First-principles data

With r²SCAN+rVV10, we obtain for the (101) surface of ZrCoP [Pnma] (no spin) a vacuum work function of 3.4 eV.